First-principles data

Formula; Symmetry; Theory; Unit cell dimension a [angstrom]; Lattice constant b [angstrom]; Unit-cell edge length c [angstrom]
Au2B2Eu; Fddd; PBE+U; 5.783; 10.34; 11.40